BaCaTiSnO6 (F-43m) | WC (remark: doubtful) | hole effective mass (harmonic mean over directions): 1.101 m_0
Ba3SrAg4S6 (Cm), on the lattice of Ba3SrAg4Se6 | PBEsol | lowest zone-center optical phonon frequency (negative if imaginary): 25.80 cm-1